monoclinic AlBiO₃ [C2/m], biaxially strained by +1% in the (001) plane by DD-r2SCANH => calculated direct band gap 5.121 eV
cubic ScCo₄Zn [F4̄3m], uniaxial [111] strain of +1.5% by r2SCAN (remark: without LO-TO splitting) => highest optical phonon frequency at Γ 352 1/cm
orthorhombic BaHfRhP₂ [F222] by HSE12 => average volume per atom 21.9 Å^3/atom
monoclinic Ba₂Rh₂Si₃Ge₃ [C2], uniaxial [001] strain of -2.25% by PET-OMAD-S (machine-learned potential) => lowest zone-center optical phonon frequency (negative if imaginary) 79.74 1/cm
trigonal KIrS₂ [P3̄m1] by PBEsol => Debye characteristic temperature from elastic data 318.0 K
hexagonal NiCu₂Sn₂ [P6̄m2] by r2SCAN => average volume per atom 16.2 Å^3/atom
tetragonal MgTlP [P4/nmm] by PET-OMAD-S (machine-learned potential) (remark: without LO-TO splitting) => highest optical phonon frequency at Γ 301 1/cm
monoclinic CaAgI₂Br [C2] by PBEsol => average volume per atom 32.2 Å^3/atom